Simulation summary

Within r2SCAN+U, Na2UMoO6 [P21/c, monoclinic] is found to have a nearest neighbours (Mo–O) of 2.00 Å, a nearest neighbours (U–O) of 2.03 Å and a nearest neighbours (Na–O) of 2.38 Å. Within r2SCAN, Cu3Sb(PO4)4 [Pm, monoclinic] is found to have a nearest neighbours (P–O) of 1.47 Å, a nearest neighbours (Cu–O) of 1.86 Å and a nearest neighbours (Sb–O) of 1.93 Å.